Computed values

With HSE06+D3(BJ)//r2SCAN+rVV10, we obtain for an isolated aluminum atom adsorbed on pristine monoclinic HfO$_{2}$(-111) (remark: the same calculation in r2SCAN+rVV10 missed its lab check on metal adatoms) an adsorption energy from the free atom (negative if bound) of -2.511 eV.

With DFT-r2SCAN, we obtain for amorphous gallium zinc oxide (1:1 Ga:Zn) with one O replaced by Cl (charge +1, as a chloride ion, with Cl bonded to Ga at 2.23 Å, Zn at 2.42 Å) (remark: a learned potential made the glass) a highest harmonic wavenumber of the defect's atoms, with the host held of 314 cm-1 and a Bader charge of that Cl of -0.64 e.

With r2SCAN ΔSCF, we obtain for an O atom (neighbours Ga at 1.90 Å (which has 5 O), Ga at 1.91 Å (5 O), In at 2.15 Å (5 O)) in non-crystalline In-Ga oxide of metal composition In:Ga = 1:2 (sample 5, generated by quenching, no defect introduced) (remark: not checked against measurements; a learned potential made the glass) a core-level O 1s binding-energy shift (relative to its element's mean in the defect-free film) of -0.65 eV.

Calculations on Ga on Nb's site in B-Nb2O5 in C2/c with DFT-r2SCAN yield a displacement of the Ga atom from the lattice site (charge 0) of 0.18 Å.

Calculations on a V_O–H complex near the a-Al$_{2}$O$_{3}$/β-Ga$_{2}$O$_{3}$(-201) interface (at a depth of 5.0 Å in amorphous Al$_{2}$O$_{3}$ from interface 1) with DFT-HSE06 (remark: one site in one model; not checked against measurements) yield a binding energy (positive if bound) relative to a free H atom (charge +1 before and after) of 3.75 eV.

Calculations on a parallel bilayer of CdI2-type ZnI2 sliding from AbC AbC to AbC BcA stacking (sites lettered from the bottom, anions in capitals) with optB86b-vdW (remark: not checked against measurements) yield a lattice constant (fixed at the lone layer's) of 4.030 Å.

Calculations on the elementary step SiHCl$_{3}$* → SiHCl$_{2}$* + Cl* over Co/Si-terminated CoSi(100) with 20.5 Co adatoms per nm² (in-plane cell area 1.17 nm²) with RPBE//rev-vdW-DF2 (remark: it may split as it lands; further bonds break past the saddle; the reactant is unbound in this method, so this means little) yield an activation barrier from the adsorbed reactant of 0.54 eV.

With r2SCAN+rVV10, we obtain for AlN (wurtzite), Mg content 37.5% and W content 12.5% of cation sites (cell and ions relaxed to zero stress, single Al$_{24}$Mg$_{18}$W$_{6}$N$_{48}$ SQS cell) a mean Bader charge of Mg of 1.70 e.

Calculations on non-crystalline In-Zn oxide of metal composition In:Zn = 1:2 (sample 7, generated by quenching, no defect introduced) with r2SCAN ΔSCF (remark: such values missed their lab check; a learned potential made the glass) yield a change in the mean binding-energy difference O 1s less In 3d (relative to crystalline In2O3) of 0.09 eV and a change in the mean binding-energy difference O 1s less Zn 2p (relative to crystalline ZnO) of -0.54 eV.

Calculations on In-substituted wurtzite ZnO (cation-site fraction 8.33%) with compensating cation vacancies (cation-site fraction 4.17%) (cell and ions relaxed to zero stress, single Zn$_{42}$In$_{4}$O$_{48}$ SQS cell) with DFT (LDA) (remark: not checked against measurements) yield a longitudinal sound speed along c at open circuit of 5.81 km/s.

Calculations on the $\mathrm{Mg_{Ga}}$-$\mathrm{V_{P}}$ complex in 3C-GaP (charge 0, atom: P with 3 Ga at 2.33 to 2.34 Å and 1 Mg at 2.49 Å, 2.5 Å from the defect) with HSE06 ΔSCF on r2SCAN geometries (remark: such values missed their lab check, which had only other elements; one k-point can split like atoms by about 0.3 eV) yield a core-level P 2p binding-energy shift (relative to the perfect crystal) of -0.58 eV.

Calculations on an extra Ru atom in amorphous ZrSiO4 (mean over cells' lowest sites) with DFT-r2SCAN (remark: not checked against measurements; a learned potential made the glass) yield a transition level above valence band (+4/+3) of 0.77 eV, a transition level above valence band (+3/+2) of 1.64 eV, a transition level above valence band (+2/+1) of 2.05 eV, a transition level above valence band (+1/0) of 2.83 eV and a transition level above valence band (0/-1) of 3.61 eV.

Calculations on the reaction Si-H* + BMe3 → Si-BMe2* + CH4 (ligand exchange on a hydrogen-ended surface) on 2×1-reconstructed Si(100) surface with each dimer atom capped by a single hydrogen atom (in-plane supercell area of 1.18 nm²) with transition-state theory on r2SCAN+rVV10 (remark: not checked against measurements) yield a log10 of the rate of crossing the barrier in s⁻¹ (from the gas at 1 Torr, per free site, 100 °C) of -10.8, a log10 of the rate of crossing the barrier in s⁻¹ (from the gas at 1 Torr, per free site, 200 °C) of -8.5, a log10 of the rate of crossing the barrier in s⁻¹ (from the gas at 1 Torr, per free site, 300 °C) of -7.0, a log10 of the rate of crossing the barrier in s⁻¹ (from the gas at 1 Torr, per free site, 400 °C) of -5.9, a log10 of the rate constant of crossing the barrier in s⁻¹ (from the adsorbed state, 100 °C) of -3.3 and a log10 of the rate constant of crossing the barrier in s⁻¹ (from the adsorbed state, 200 °C) of -0.3.

Calculations on the $\mathrm{Al_{Si}}$-$\mathrm{B_{Si}}$ complex in Si$_{2}$N$_{2}$O in Cmc2$_{1}$ (lowest formation energy configuration for each q) with DFT-HSE06 (remark: not checked against measurements) yield a relaxation volume (charge +1, Fermi level at the valence band top) of -4.7 Å³ and a relaxation volume (charge +1, Fermi level at the conduction band bottom) of 4.6 Å³.

With r2SCAN + T-matrix and Boltzmann transport, we obtain for Pt on Zn's site in wurtzite ZnO in P63mc (neutral, 2 unpaired electrons, Pt relaxed off the site, 1e20 defects/cm³, averaged over directions) (remark: this method missed its lab check; leaves out scattering by the defect's spin or reorientation; rough, as an atom is too loosely held to be harmonic) a lattice thermal conductivity at 300 K (free paths limited by boundaries to 20 nm) of 8.86 W/(m K), a lattice thermal conductivity at 300 K (free paths limited by boundaries to 100 nm) of 14.6 W/(m K) and a lattice thermal conductivity at 300 K (free paths limited by boundaries to 1000 nm) of 19.5 W/(m K).

Calculations on an O atom (bonded to 1 In and 2 Ga; 2.99 Å from the defect) at an O vacancy (charge 0; the missing O was bonded to 2 In and 1 Zn; nearest metals In at 1.7 Å, In at 1.9 Å, Zn at 2.0 Å, Zn at 2.9 Å and Ga at 3.6 Å) in a-InGaZnO (In:Ga:Zn = 2:1:2) with DFT-r2SCAN (remark: not checked against measurements; a learned potential made the glass; with the core hole its sign may differ) yield an initial-state O 1s binding-energy shift (relative to its element's mean in the defect-free film) of 0.37 eV and an initial-state O 1s binding-energy shift (relative to the same atom without the defect) of 0.09 eV.